Calculated properties

r2SCAN meta-GGA predicts that Co4PdSc5 [P4/mmm] has a lowest ω_opt(Γ) (< 0 if imaginary) of 60.18 cm-1.